Computed values

## TlHg in Pm-3m
r2SCAN meta-GGA results
unscreened plasma energy of free electrons: 8.20 eV
lowest plasmon: 2.41 eV
width of clear window above plasmon: 0.00 eV
plasmonic quality −ε1/ε2 at 633 nm: 2.2
sunlight absorbed by an opaque piece: 24 %
daylight through a 10 nm film: 61 %

## Sr2AgIn6 in C2/m
r2SCAN meta-GGA results
unscreened plasma energy of free electrons: 4.91 eV
least unscreened plasma energy over polarisations: 4.29 eV
lowest plasmon: 11.02 eV
plasmonic quality −ε1/ε2 at 633 nm: 0.59
sunlight absorbed by an opaque piece: 31 %
daylight through a 10 nm film: 22 %

## GaMn4GeC2 in P-6m2
r2SCAN meta-GGA results
unscreened plasma energy of free electrons: 2.90 eV
least unscreened plasma energy over polarisations: 2.20 eV
lowest plasmon: 14.06 eV
sunlight absorbed by an opaque piece: 46 %
daylight through a 10 nm film: 19 %
width of hyperbolic range: 0.00 eV

## Sn2In3Mg2 in P-1
r2SCAN meta-GGA results
unscreened plasma energy of free electrons: 7.25 eV
least unscreened plasma energy over polarisations: 6.75 eV
lowest plasmon: 11.95 eV
plasmonic quality −ε1/ε2 at 633 nm: 1.5
sunlight absorbed by an opaque piece: 14 %
daylight through a 10 nm film: 12 %

## Al4Ga3ZnSr2 in P-4m2
r2SCAN meta-GGA results
unscreened plasma energy of free electrons: 4.12 eV
least unscreened plasma energy over polarisations: 1.66 eV
lowest plasmon: 12.96 eV
sunlight absorbed by an opaque piece: 42 %
daylight through a 10 nm film: 15 %
width of hyperbolic range: 0.18 eV

## AlIn5Y6 in Cmmm
r2SCAN meta-GGA results
unscreened plasma energy of free electrons: 3.64 eV
least unscreened plasma energy over polarisations: 3.59 eV
lowest plasmon: 12.59 eV
plasmonic quality −ε1/ε2 at 633 nm: 0.15
sunlight absorbed by an opaque piece: 40 %
daylight through a 10 nm film: 18 %

## Ru3Sc3Ge2P in P-62m
r2SCAN meta-GGA results
unscreened plasma energy of free electrons: 3.95 eV
least unscreened plasma energy over polarisations: 1.00 eV
lowest plasmon: 19.02 eV
sunlight absorbed by an opaque piece: 47 %
daylight through a 10 nm film: 24 %
width of hyperbolic range: 0.70 eV

## Rh4ZrCa3 in P4/mmm
r2SCAN meta-GGA results
unscreened plasma energy of free electrons: 4.83 eV
lowest plasmon: 10.99 eV
plasmonic quality −ε1/ε2 at 633 nm: 0.57
sunlight absorbed by an opaque piece: 38 %
daylight through a 10 nm film: 40 %
width of hyperbolic range: 0.00 eV

## MoV3 in Fm-3m
r2SCAN meta-GGA results
unscreened plasma energy of free electrons: 5.20 eV
lowest plasmon: 10.80 eV
sunlight absorbed by an opaque piece: 35 %
daylight through a 10 nm film: 16 %
mean interband ε2 from 800 to 2500 nm: 52

## CaZn in Pnma
r2SCAN meta-GGA results
unscreened plasma energy of free electrons: 4.55 eV
least unscreened plasma energy over polarisations: 3.40 eV
lowest plasmon: 10.50 eV
plasmonic quality −ε1/ε2 at 633 nm: 1.4
sunlight absorbed by an opaque piece: 26 %
daylight through a 10 nm film: 47 %

## Mg3Ru2IrSn3 in P-62m
r2SCAN meta-GGA results
unscreened plasma energy of free electrons: 3.74 eV
least unscreened plasma energy over polarisations: 3.16 eV
lowest plasmon: 16.84 eV
plasmonic quality −ε1/ε2 at 633 nm: 0.04
sunlight absorbed by an opaque piece: 46 %
daylight through a 10 nm film: 36 %

## Sr2Ir2Al in Immm
r2SCAN meta-GGA results
unscreened plasma energy of free electrons: 3.86 eV
least unscreened plasma energy over polarisations: 2.44 eV
lowest plasmon: 11.35 eV
plasmonic quality −ε1/ε2 at 633 nm: 0.02
sunlight absorbed by an opaque piece: 51 %
daylight through a 10 nm film: 36 %